Simulation summary

Formula  Space group  Case  measured  Method  Result
BPO4  P2/c  -  BPO4 (I-4): density = 2.81 g/cm³  r2SCAN  density 3.00 g/cm³; energy above competing phases 28 meV/atom; cohesive energy 5.94 eV/atom
tetragonal Bi3O2S2Cl  P4/nmm  -  -  r²SCAN+rVV10  net moment 0.0 μB per atom
CePtN  P4/nmm  -  -  r2SCAN  calculated band gap 0.0 eV
hexagonal ZrMoC2  P63/mmc  no spin  -  r2SCAN  density 7.68 g/cm³; cohesive energy 7.23 eV/atom; states at Fermi level 0.03 per eV per atom
NaSnBr3  P31c  -  -  r2SCAN  electronic permittivity 4.47
monoclinic NiGe2S2  P21/c  -  -  r2SCAN  density 5.22 g/cm³; energy above competing phases 57 meV/atom; cohesive energy 3.98 eV/atom; states at Fermi level 0.19 per eV per atom
monoclinic TlGaCr2O8  C2/m  -  -  r2SCAN  energy of formation -1.8 eV per atom
orthorhombic LiNiPt2Sn2  Cmmm  -  -  r2SCAN  density 10.30 g/cm³; energy above competing phases 108 meV/atom; cohesive energy 4.45 eV/atom; states at Fermi level 0.26 per eV per atom
Ni3Cu  Pm-3m  -  -  r2SCAN  spin polarisation of the current 32 %; lowest plasma frequency of any direction 6.58 eV; highest plasma frequency of any direction 6.58 eV; resistivity times mean free path 6.2 10⁻¹⁶ Ω m²; resistivity times mean free path, along the best axis 6.2 10⁻¹⁶ Ω m²; resistivity times mean free path, along the worst axis 6.2 10⁻¹⁶ Ω m²
NaYCl4  P2/c  -  -  HSE06  calculated band gap 6.0 eV
Th3PtCd5  P-62m  -  -  r2SCAN  spin polarisation of the current, negative for the minority spin 0.0 %; lowest plasma frequency of any direction 1.88 eV; highest plasma frequency of any direction 2.25 eV; resistivity times mean free path 40.9 10⁻¹⁶ Ω m²; resistivity times mean free path, along the best axis 37.6 10⁻¹⁶ Ω m²; resistivity times mean free path, along the worst axis 42.8 10⁻¹⁶ Ω m²
KHg2Tl2  I4/mmm  -  -  r2SCAN  density 8.73 g/cm³; energy above competing phases 31 meV/atom; cohesive energy 1.34 eV/atom; states at Fermi level 0.52 per eV per atom